DFT results

Crystal, Symmetry, Theory, Remark, Result
BaCdAsF, P4/nmm, r2SCAN+rVV10, -, density 6.21 g/cm³; energy above competing phases -31 meV/atom; cohesive energy 3.99 eV/atom
cubic SrCl2(110)/tetragonal SrS2(112) heterojunction, -, r2SCAN+rVV10 with HSE06 band edges, -, valence offset (film less substrate) -3.49 eV; conduction offset (film less substrate) 0.785 eV
"hexagonal Co(0001)/hexagonal GaN(0001)B interface, lattice match 2", -, r2SCAN+rVV10, -, shortest distance across 1.97 Å; interface dipole -0.189 eV
ferroelectric orthorhombic HfO2(210)/rhombohedral RbHoSe2(10-14) interface, -, r2SCAN+rVV10, -, work of separation 1.10 J/m²; shortest distance across 2.14 Å; interface dipole 0.435 eV
Pm-3m RbCaF3(100) on I-4 ZnIn2Te4(100), -, r2SCAN+rVV10, -, work of separation 0.172 J/m²; shortest distance across 2.93 Å; interface dipole -0.105 eV
"cubic Ir(111)/CuAu-type NbIr(100) interface, lattice match 3", -, r2SCAN+rVV10, -, work of separation 5.09 J/m²; shortest distance across 2.50 Å; contact potential 1.75 eV
monoclinic HfO2(11-1)/monoclinic TaON(11-1) heterojunction, -, r2SCAN+rVV10 with HSE06 band edges, -, valence offset (film less substrate) -1.09 eV; conduction offset (film less substrate) 1.50 eV
2D heterostructure SnSe2/CdPSe3, -, HSE06 with r2SCAN's spin-orbit shift, -, calculated lower sheet's gap 2.37 eV; calculated upper sheet's gap 1.45 eV
hexagonal Ti(10-10)/rock-salt SrPo(100) interface, -, r2SCAN+rVV10, this method failed a lab check: work of separation, work of separation 1.47 J/m²
Pm-3m LuMg(100) on Fm-3m CaS(100), -, r2SCAN+rVV10, -, shortest distance across 2.72 Å; interface dipole 0.979 eV
I4/mcm CoSn2(101) on R-3 Ba2BiSbO6(10-14), -, r2SCAN+rVV10 with HSE06 band edges, this method failed a lab check: a barrier's change between two metals on one substrate, electron barrier 1.24 eV; hole barrier 1.46 eV
orthorhombic Pd2B(101)/monoclinic ScAl3N4(010) [wurtzite (11-20)], -, r2SCAN+rVV10 with HSE06 band edges, this method failed a lab check: a barrier's change between two metals on one substrate, electron barrier 2.79 eV; hole barrier 2.25 eV